First-principles data

formula	symmetry	case	theory	remark	enthalpy relative to the P63/mmc structure [meV/atom]
high quartz (SiO₂)	-	at 4 GPa	rSCAN	-	-88.59
wurtzite GaN	-	at 10 GPa	PBE	doubtful: it includes the strain energy of another functional's geometry	-223.9
HfN	F-43m	at 5 GPa	PET-MAD-S 1.6 (machine-learned potential)	-	344.2
NiAs-type AlP	P63/mmc	at 2 GPa, started as NiAs type	LDA (VWN)	doubtful: it includes the strain energy of another functional's geometry	-480.4